Simulation summary

| Crystal | Symmetry | System | Functional | Result |
|---|---|---|---|---|
| chromium diselenide | - | 2D sheet | WC | computed band gap 0.00 eV |
| Ge1 O4 Sn1 | Cmmm | under biaxial strain of -0.5% in the (001) plane | rigid-ion Morse (force field) | energy relative to the unstrained cell 0.800 meV/atom; mean in-plane stress, positive in tension -2.425 GPa |